According to r²SCAN, rhombohedral Ti3W4 (space group R-3m) has an average volume per atom of 16.0 A^3/atom. According to r²SCAN, Co replacing Ni in orthorhombic Cr2NiB2 (space group Immm) (1 in every 7 substituted) has an energy of substitution of 0.16 eV. According to rev-vdW-DF2, tetragonal Ba2Ca2SbBiS (space group I4mm) (remark: doubtful) has a directionally averaged hole effective mass (harmonic mean) of 0.186 mₑ. At the vdW-DF-C09 level, the (110) surface plane of tetragonal HfZr2Zn3 (space group P4/mmm) (11.6 Å slab) shows a DOS within ~0.2 eV of E_F of 0.870 states/eV per atom. According to r2SCAN+rVV10, tetragonal scheelite BiVO4 (space group I41/a) has a calculated largest spacing between adjacent energy levels near the Fermi level of 2.368 eV and a calculated occupied-unoccupied gap of 2.368 eV. According to MEAM (force field), the (0001) surface of Ag8Cu (space group P-31m) (6.9 Å film) has a surface energy σ of 0.84 J m-2. At the r²SCAN level, Sn replacing P (site 3 of 4) in trigonal Ga2AlP2As (space group P3m1) (1 in every 12 substituted) shows an energy of substitution of 2.28 eV. According to LDA, tetragonal AgAlO2 (space group I-42d) has a formation energy of -2.10 eV atom⁻¹.